Simulation summary

r²SCAN+rVV10 predicts that an unsupported (001) nanosheet comprising 2 cationic layers of t-HfO<sub>2</sub> (P42/nmc) (top and bottom surfaces each with 2 H<sub>2</sub>O added per 25 Å², Miller indices of the 3.6 × 3.6 × 5.2 Å cell) (remark: not checked against measurements; the film left that phase as it relaxed, and what it became depends on the search) has a separation of cation layers 1 and 2 (layer 1 outermost, mean of the two faces) of 2.528 Å. r²SCAN+rVV10 gives a polar o-phase (Pca21) ZrO<sub>2</sub> (001) film with 6 layers of metal ions and vacuum on both sides (polar c axis, 27 Å² surface cell with 2 H<sub>2</sub>O adsorbed per face and 1 H⁺ moved from the P+ face to the P− face) (remark: not checked against measurements) an interlayer separation Δz between cation planes 1 and 2 (plane 1 at the positive polar surface) of 2.536 Å, an interlayer separation Δz between cation planes 2 and 3 (plane 1 at the positive polar surface) of 2.528 Å, an interlayer separation Δz between cation planes 3 and 4 (plane 1 at the positive polar surface) of 2.535 Å, an interlayer separation Δz between cation planes 4 and 5 (plane 1 at the positive polar surface) of 2.544 Å and an interlayer separation Δz between cation planes 5 and 6 (plane 1 at the positive polar surface) of 2.526 Å.